With r2SCAN+rVV10, we obtain for the ZrTe3 (001)/TiC (100) interface a work of separation per unit area of 0.554 J m⁻², a smallest cross-interface atomic separation of 3.11 Å and a contact potential Vc of 0.251 eV.

Calculations on LiBaAlF6 (#14) with DFT-r2SCAN yield an enthalpy of formation of -3.88 eV per atom.

Calculations on the Ti3O (0001)/c-BN (111)B interface with r2SCAN+rVV10 (remark: this method failed a lab check: work of separation) yield a work of separation per unit area of 4.56 J m⁻².

Calculations on the BeO (0001)B/rhombohedral Al2O3 (01-12) interface, coincidence cell 2 with r2SCAN+rVV10 yield a work of separation per unit area of 1.72 J m⁻², a smallest cross-interface atomic separation of 1.53 Å and an interface dipole of -1.00 eV.

Calculations on the Co (0001)/NaTaO3 (120) (orthorhombic perovskite structure) interface with r2SCAN+rVV10 with HSE06 band edges yield an electron injection barrier of 0.395 eV.

With r2SCAN+rVV10, we obtain for the Ir (111)/hexagonal MoTe2 (0001) interface (remark: this method failed a lab check: work of separation) a work of separation per unit area of 1.36 J m⁻².

Calculations on the AlAsO4 (0001)/Na3P (0001) interface with r2SCAN+rVV10 yield a work of separation per unit area of 1.60 J m⁻², a smallest cross-interface atomic separation of 2.25 Å and an interface dipole of 1.28 eV.

With DFT-r2SCAN, we obtain for CaYNi (#63) a total magnetic moment per atom of 0.00 μB per atom.